Q: What does ωB97M-V/SMD//B3LYP-D4 give for the second intermediate in the aqueous cleavage of the Si-O bond of Si(OH)3-OSi(OH)3 (a cluster model of SiO2) by HF with acetic acid (3 further explicit waters, etchant at 1 mol/L, its parts already together, associative path; at this point: adduct)?
A: The Si-O Wiberg bond order (bond to the leaving group) is 0.38, the intrinsic atomic orbital charge on the central Si is 1.94 e, the intrinsic atomic orbital charge on the leaving O is -0.85 e and the Si-F Wiberg bond order (new bond) is 0.54.

Q: What does ωB97M-V/SMD//B3LYP-D4 give for the second transition state in the aqueous cleavage of the Si-O bond of SiF3-OSi(OH)3 (a cluster model of SiO2) by HF with acetic acid (3 further explicit waters, etchant at 1 mol/L, its parts already together, associative path; at this point: Si-O forms)?
A: The Si-O Wiberg bond order (bond to the leaving group) is 0.64, the intrinsic atomic orbital charge on the central Si is 2.04 e, the intrinsic atomic orbital charge on the leaving O is -1.02 e and the Si-O Wiberg bond order (forming bond) is 0.08.

Q: What does ωB97M-V/SMD//B3LYP-D4 give for the second transition state in the aqueous cleavage of the Si-O bond of Si(OH)2-O in the ring Si(OH)2O(Si(OH)2O)3 (a cluster model of SiO2) by F⁻ (3 further explicit waters, etchant at 1 mol/L, associative path; at this point: Si-O breaks)?
A: The Si-O Wiberg bond order (bond to the leaving group) is 0.18, the intrinsic atomic orbital charge on the central Si is 1.96 e and the intrinsic atomic orbital charge on the leaving O is -1.07 e.

Task: estimate the ωB97M-V/SMD//B3LYP-D4 result for the third transition state in the aqueous cleavage of the Si-O bond of SiH2(OSiH3)-OSiH3 (a cluster model of hydrogen silsesquioxane) by HF with H3O⁺ (3 further explicit waters, etchant at 1 mol/L, its parts already together, associative path; at this point: Si-O breaks and 3 H transfers).
Answer: Si-O Wiberg bond order (bond to the leaving group) 0.51, intrinsic atomic orbital charge on the central Si 1.38 e and intrinsic atomic orbital charge on the leaving O -0.97 e

Q: What does ωB97M-V/SMD//B3LYP-D4 give for the first intermediate in the cleavage of the Si–O bond of the SiO₂ cluster model Si(OH)F₂-OSiH₃ by HF₂⁻ in water (2 further explicit waters, etchant at 1 mol/L, associative path; at this point: adduct)?
A: The Si-O Wiberg bond order (bond to the leaving group) is 0.68, the intrinsic atomic orbital charge on the central Si is 2.00 e and the intrinsic atomic orbital charge on the leaving O is -1.03 e.

Task: estimate the ωB97M-V/SMD//B3LYP-D4 result for the second transition state in the aqueous cleavage of the Si-O bond of Si(OH)3-OB(OH)2 (a cluster model of borosilicate glass) by H3PO4 (3 further explicit waters, etchant at 1 mol/L, associative path; at this point: Si-O breaks and H transfer).
Answer: Si-O Wiberg bond order (bond to the leaving group) 0.40, intrinsic atomic orbital charge on the central Si 1.89 e and intrinsic atomic orbital charge on the leaving O -0.76 e

Task: estimate the ωB97M-V/SMD//B3LYP-D4 result for the first transition state in the aqueous cleavage of the Si-O bond of Si(OH)2F-OSiH3 (a cluster model of SiO2) by H3PO4 (3 further explicit waters, etchant at 1 mol/L, associative path; at this point: Si-O forms).
Answer: Si-O Wiberg bond order (bond to the leaving group) 0.74, intrinsic atomic orbital charge on the central Si 1.97 e, intrinsic atomic orbital charge on the leaving O -1.01 e and Si-O Wiberg bond order (forming bond) 0.19

Q: What does ωB97M-V/SMD//B3LYP-D4 give for the fourth transition state in the aqueous cleavage of the Si-O bond of Si(OH)2F-OSi(OH)3 (a cluster model of SiO2) by acid hydrolysis with H3O⁺ (3 further explicit waters, etchant at 1 mol/L, associative path; at this point: Si-O breaks)?
A: The Si-O Wiberg bond order (bond to the leaving group) is 0.23, the intrinsic atomic orbital charge on the central Si is 1.96 e and the intrinsic atomic orbital charge on the leaving O is -0.87 e.

Q: What does ωB97M-V/SMD//B3LYP-D4 give for the third transition state for cleavage of the Si–O bond in the SiO₂ cluster model Si(OSiH₃)₂(OH)-OSiH₃ by H₂F₃⁻ in aqueous solution (3 further explicit waters, etchant at 1 mol/L, associative path; at this point: Si-O breaks)?
A: The Si-O Wiberg bond order (bond to the leaving group) is 0.24, the intrinsic atomic orbital charge on the central Si is 1.94 e and the intrinsic atomic orbital charge on the leaving O is -0.87 e.

Task: estimate the ωB97M-V/SMD//B3LYP-D4 result for the first transition state in the aqueous cleavage of the Si-O bond of Si(OH)3-OAl(OH)2(H2O) (a cluster model of a silicate of Al) by acid hydrolysis with H3O⁺ (3 further explicit waters, etchant at 1 mol/L, associative path; at this point: Si-O forms and 2 H transfers).
Answer: Si-O Wiberg bond order (bond to the leaving group) 0.55, intrinsic atomic orbital charge on the central Si 1.92 e, intrinsic atomic orbital charge on the leaving O -0.89 e and Si-O Wiberg bond order (forming bond) 0.21

Task: estimate the ωB97M-V/SMD//B3LYP-D4 result for the first transition state in the aqueous cleavage of the Si-O bond of SiF3-OGe(OH)3 (a cluster model of SiGe's oxide) by H3PO4 (3 further explicit waters, etchant at 1 mol/L, associative path; at this point: Si-O forms).
Answer: Si-O Wiberg bond order (bond to the leaving group) 0.79, intrinsic atomic orbital charge on the central Si 2.07 e, intrinsic atomic orbital charge on the leaving O -0.98 e and Si-O Wiberg bond order (forming bond) 0.21

Q: What does ωB97M-V/SMD//B3LYP-D4 give for the first transition state in the aqueous cleavage of the Si-O bond of Si(NH2)(OH)2-OSiH3 (a cluster model of silicon oxynitride) by OH⁻ (3 further explicit waters, etchant at 1 mol/L, associative path; at this point: Si-O forms and H transfer)?
A: The Si-O Wiberg bond order (bond to the leaving group) is 0.66, the intrinsic atomic orbital charge on the central Si is 1.86 e, the intrinsic atomic orbital charge on the leaving O is -1.03 e and the Si-O Wiberg bond order (forming bond) is 0.17.

Q: What does ωB97M-V/SMD//B3LYP-D4 give for the third transition state in the aqueous cleavage of the Si-O bond of Si(OSiH3)F2-OSiH3 (a cluster model of SiO2) by H3PO4 (3 further explicit waters, etchant at 1 mol/L, associative path; at this point: Si-O breaks)?
A: The Si-O Wiberg bond order (bond to the leaving group) is 0.21, the intrinsic atomic orbital charge on the central Si is 2.02 e and the intrinsic atomic orbital charge on the leaving O is -0.86 e.

Q: What does ωB97M-V/SMD//B3LYP-D4 give for the first transition state in the aqueous cleavage of the Si-O bond of Si(CH3)2-O in the ring Si(CH3)2O(SiH2O)2 (a cluster model of a low-k organosilicate) by HF (3 further explicit waters, etchant at 1 mol/L, associative path; at this point: Si-F forms and 2 H transfers)?
A: The Si-O Wiberg bond order (bond to the leaving group) is 0.48, the intrinsic atomic orbital charge on the central Si is 1.66 e, the intrinsic atomic orbital charge on the leaving O is -1.03 e and the Si-F Wiberg bond order (forming bond) is 0.35.

Q: What does ωB97M-V/SMD//B3LYP-D4 give for the intermediate in the aqueous cleavage of the Si-O bond of Si(OSiH3)2Cl-OSiH3 (a cluster model of SiO2) by OH⁻ (3 further explicit waters, etchant at 1 mol/L, associative path; at this point: adduct)?
A: The Si-O Wiberg bond order (bond to the leaving group) is 0.55, the intrinsic atomic orbital charge on the central Si is 1.72 e and the intrinsic atomic orbital charge on the leaving O is -1.00 e.

Task: estimate the ωB97M-V/SMD//B3LYP-D4 result for the second transition state in the aqueous cleavage of the Si-O bond of SiF3-OSi(CH3)3 (a cluster model of a silylated oxide or low-k film) by F⁻ (3 further explicit waters, etchant at 1 mol/L, associative path; at this point: Si-O forms).
Answer: Si-O Wiberg bond order (bond to the leaving group) 0.70, intrinsic atomic orbital charge on the central Si 2.02 e, intrinsic atomic orbital charge on the leaving O -1.02 e and Si-O Wiberg bond order (forming bond) 0.06

Task: estimate the ωB97M-V/SMD//B3LYP-D4 result for the third intermediate in the aqueous cleavage of the Si-O bond of Si(OH)3-OB(OH)3⁻ (a cluster model of borosilicate glass) by HF with H3O⁺ (3 further explicit waters, etchant at 1 mol/L, its parts already together, associative path; at this point: adduct).
Answer: Si-O Wiberg bond order (bond to the leaving group) 0.42, intrinsic atomic orbital charge on the central Si 1.94 e, intrinsic atomic orbital charge on the leaving O -0.73 e and Si-F Wiberg bond order (new bond) 0.52

Q: What does ωB97M-V/SMD//B3LYP-D4 give for the second transition state in the aqueous cleavage of the Si-O bond of Si(OH)3-OHf(OH)3 (a cluster model of a silicate of Hf) by water (helped by H3PO4) (3 further explicit waters, etchant at 1 mol/L, associative path; at this point: H transfer)?
A: The Si-O Wiberg bond order (bond to the leaving group) is 0.63, the intrinsic atomic orbital charge on the central Si is 1.86 e and the intrinsic atomic orbital charge on the leaving O is -0.91 e.

Task: estimate the ωB97M-V/SMD//B3LYP-D4 result for the transition state in the aqueous cleavage of the Si-O bond of Si(CH3)2(OH)-OSi(OH)3 (a cluster model of a low-k organosilicate) by F⁻ (3 further explicit waters, etchant at 1 mol/L, direct path with no adduct; at this point: Si-F forms and Si-O breaks).
Answer: Si-O Wiberg bond order (bond to the leaving group) 0.49, intrinsic atomic orbital charge on the central Si 1.70 e, intrinsic atomic orbital charge on the leaving O -0.99 e and Si-F Wiberg bond order (forming bond) 0.47

Q: What does ωB97M-V/SMD//B3LYP-D4 give for the first intermediate in the aqueous cleavage of the Si-O bond of Si(OH)3-OGe(OH)3 (a cluster model of SiGe's oxide) by HF with H3O⁺ (3 further explicit waters, etchant at 1 mol/L, its parts already together, associative path; at this point: adduct)?
A: The Si-O Wiberg bond order (bond to the leaving group) is 0.46, the intrinsic atomic orbital charge on the central Si is 1.92 e, the intrinsic atomic orbital charge on the leaving O is -0.90 e and the Si-F Wiberg bond order (new bond) is 0.51.

Task: estimate the ωB97M-V/SMD//B3LYP-D4 result for the second transition state in the aqueous cleavage of the Si-O bond of Si(OSiH3)3-OSiH3 (a cluster model of SiO2) by water (3 further explicit waters, in pure water, associative path; at this point: H transfer).
Answer: Si-O Wiberg bond order (bond to the leaving group) 0.54, intrinsic atomic orbital charge on the central Si 1.87 e and intrinsic atomic orbital charge on the leaving O -1.00 e

Q: What does ωB97M-V/SMD//B3LYP-D4 give for the first transition state in the aqueous cleavage of the Si-O bond of SiF2-O in the ring SiF2O(SiH2O)3 (a cluster model of SiO2) by HF with H3O⁺ (3 further explicit waters, etchant at 1 mol/L, its parts already together, associative path; at this point: Si-F forms and H transfer)?
A: The Si-O Wiberg bond order (bond to the leaving group) is 0.73, the intrinsic atomic orbital charge on the central Si is 2.03 e, the intrinsic atomic orbital charge on the leaving O is -1.01 e and the Si-F Wiberg bond order (forming bond) is 0.20.

Task: estimate the ωB97M-V/SMD//B3LYP-D4 result for the third transition state in the aqueous cleavage of the Si-O bond of Si(OH)F2-OSiH3 (a cluster model of SiO2) by HF2⁻ with NH4⁺ (3 further explicit waters, etchant at 1 mol/L, its parts already together, associative path; at this point: 2 H transfers).
Answer: Si-O Wiberg bond order (bond to the leaving group) 0.50, intrinsic atomic orbital charge on the central Si 1.95 e and intrinsic atomic orbital charge on the leaving O -1.00 e

Task: estimate the ωB97M-V/SMD//B3LYP-D4 result for the third transition state in the aqueous cleavage of the Si-O bond of Si(OH)2-O in the ring Si(OH)2O(SiH2O)3 (a cluster model of SiO2) by water (3 further explicit waters, in pure water, associative path; at this point: Si-O breaks and H transfer).
Answer: Si-O Wiberg bond order (bond to the leaving group) 0.41, intrinsic atomic orbital charge on the central Si 1.86 e and intrinsic atomic orbital charge on the leaving O -0.91 e